DFT results

## O interstitial near the SiO2/4H-SiC(1-100) interface, depth 1.8 Å in 4H-SiC (interface 2), coordination 1C+1Si for q = +2, 3Si for q = -2
HSE06 results
remark: one site in one model; one charge is only metastable; includes a wider rearrangement of the stack; the defect moves or rebonds away from this site; this method missed its lab check; includes rebonding
vertical transition level for charge +1 to 0 above the VBM of 4H-SiC: 2.38 eV
reorganisation energy released in charge state 0 after vertical charge transition from +1: 2.89 eV
configuration-coordinate difference ΔQ between the +1 and 0 charge states: 8.7 amu^½ Å